Simulation summary

Formula  Space group  Functional  Modulus of rigidity [GPa]  E-modulus [GPa]
PtGa  P6_3/mmc  r²SCAN  45  123